First-principles data

According to r2SCAN+rVV10, COS adsorbed on fluorinated α-Al2O3(0001), with 15.3 bridging F per nm² (coverage 0.73 per nm², intact) has a closest nonbonded contact between adsorbate O and surface F of 2.97 Å, a largest adsorption-induced change in C-O bond length of 0.000 Å and a largest adsorption-induced change in S-C bond length of 0.000 Å.